Simulation summary

## MgSnN2 (magnesium tin nitride) [#160], same cell size and shape as MgGeN2
LDA results
lowest optical phonon at the zone centre (negative if imaginary): 67.61 cm⁻¹

## GaScN2 [R3m], on the lattice of GaAlN2
PET-OMat-S (machine-learned potential) results
lowest optical phonon at the zone centre (negative if imaginary): 89.97 cm⁻¹

## MoNi [R-3m]
EAM (force field) results
lowest optical phonon at the zone centre (negative if imaginary): 93.30 cm⁻¹

## ordered Si0.5Ge0.5 [#156], uniaxial strain ε = +3.6% along [11-20]
PET-OMat-S (machine-learned potential) results
lowest optical phonon at the zone centre (negative if imaginary): 56.70 cm⁻¹

## Mg2TlIn [#216]
PBE results
lowest optical phonon at the zone centre (negative if imaginary): 72.66 cm⁻¹

## LiInPtSn [#216]
r2SCAN results
lowest optical phonon at the zone centre (negative if imaginary): 89.60 cm⁻¹

## Sr2AlNbO6 (strontium aluminum niobate) [#123]
MACE-MPA-0 (machine-learned potential) results
lowest optical phonon at the zone centre (negative if imaginary): 55.89 cm⁻¹

## cubic tungsten trioxide, uniaxial strain ε = +2% along [001]
PBEsol results
lowest optical phonon at the zone centre (negative if imaginary): -356.0 cm⁻¹

## HfSSe, sheet, +0.8% biaxial strain in its plane
MACE-MPA-0 (machine-learned potential) results
lowest optical phonon at the zone centre (negative if imaginary): 113.1 cm⁻¹

## GeSi2 [#12], uniaxial strain ε = +1.2% along [100]
MACE-MPA-0 (machine-learned potential) results
lowest optical phonon at the zone centre (negative if imaginary): 109.9 cm⁻¹

## BN (boron nitride) [#42], +2.4% biaxial (010) strain at constant perpendicular cell length
GFN1-xTB (tight binding) results
lowest optical phonon at the zone centre (negative if imaginary): 655.3 cm⁻¹

## FeSi-type RuSi [P213], +1.5% uniaxial strain along [111]
PET-OMat-S (machine-learned potential) results
lowest optical phonon at the zone centre (negative if imaginary): 132.6 cm⁻¹

## CrIr3 [#221]
PBEsol results
lowest optical phonon at the zone centre (negative if imaginary): 125.9 cm⁻¹

## SrAu2 [P6/mmm], -0.5% biaxial strain in the (0001) plane
PBE results
lowest optical phonon at the zone centre (negative if imaginary): 46.50 cm⁻¹

## In2Ga2PBi3 [#25]
PET-MAD-S 1.6 (machine-learned potential) results
lowest optical phonon at the zone centre (negative if imaginary): 35.38 cm⁻¹

## TiCu [#187], (0001) biaxial strain, ε = -1.6%
PBEsol results
lowest optical phonon at the zone centre (negative if imaginary): 120.9 cm⁻¹

## TiMoNb2Co8 [P3m1]
SevenNet-0 (machine-learned potential) results
lowest optical phonon at the zone centre (negative if imaginary): 59.05 cm⁻¹

## C5SiN8 [#166]
PET-OMat-S (machine-learned potential) results
lowest optical phonon at the zone centre (negative if imaginary): -701.5 cm⁻¹

## ordered Hf0.5Zr0.5O2 [#59]
PBEsol results
lowest optical phonon at the zone centre (negative if imaginary): 41.49 cm⁻¹
mean electronic relative permittivity: 5.364
long-wavelength refractive index (mean over directions): 2.316

## Sc2InN3 [Immm]
SevenNet-0+D3(BJ) (machine-learned potential) results
lowest optical phonon at the zone centre (negative if imaginary): 154.9 cm⁻¹

## Hf2ZrMoO8 [#3]
PET-OMat-S (machine-learned potential) results
lowest optical phonon at the zone centre (negative if imaginary): 107.3 cm⁻¹

## 2H-tungsten diselenide
vdW-DF-C09 results
lowest optical phonon at the zone centre (negative if imaginary): 29.01 cm⁻¹

## Pd3Ni3GeSi2 [P-6]
PET-OMat-S (machine-learned potential) results
lowest optical phonon at the zone centre (negative if imaginary): 104.5 cm⁻¹

## Sr2ZrSnO6 [I4/m]
rigid-ion Morse (force field) results
lowest optical phonon at the zone centre (negative if imaginary): -44.94 cm⁻¹

## CdZn2OTe2 [#8]
r2SCAN results
lowest optical phonon at the zone centre (negative if imaginary): -78.88 cm⁻¹

## Bi2S3 [R-3m]
MACE-MPA-0+D3(BJ) (machine-learned potential) results
lowest optical phonon at the zone centre (negative if imaginary): 45.91 cm⁻¹

## HfWCN [#160]
PET-OMat-S (machine-learned potential) results
lowest optical phonon at the zone centre (negative if imaginary): 112.4 cm⁻¹

## Sc2AlN3 [#139], uniaxial strain ε = +2% along [110]
SevenNet-0+D3(BJ) (machine-learned potential) results
lowest optical phonon at the zone centre (negative if imaginary): -153.3 cm⁻¹

## ordered Na0.5K0.5Cl [#166], same cell size and shape as NaAgCl2
PBE results
lowest optical phonon at the zone centre (negative if imaginary): 160.0 cm⁻¹
mean electronic relative permittivity: 2.595
long-wavelength refractive index (mean over directions): 1.611
birefringence (extraordinary less ordinary index): 0.006

## In2GaSb3 [#44]
PBEsol results
lowest optical phonon at the zone centre (negative if imaginary): 39.21 cm⁻¹

## Fe2CoPd [P4/mmm]
PBEsol results
lowest optical phonon at the zone centre (negative if imaginary): 149.2 cm⁻¹

## InB2N3 [#36]
PBEsol results
lowest optical phonon at the zone centre (negative if imaginary): 85.79 cm⁻¹